First-principles data

Calculations on Au2AgZn (P4mm) with AM05 yield a density of electronic states g(E) within roughly 0.2 eV on either side of the Fermi level of 0.264 states/eV per atom and an average band velocity magnitude at E_F of 11.49 10⁵ m/s. With DFT-r2SCAN, we obtain for Fe2CoNiPd4P4 (No. 121) a lowest zone-center optical phonon frequency (negative if imaginary) of 59.31 1/cm.